Simulation summary

| formula | symmetry | method | theoretical least direct gap [eV] |
|---|---|---|---|
| PbSn2S13 | Cm | r2SCAN+rVV10 | 0.46 |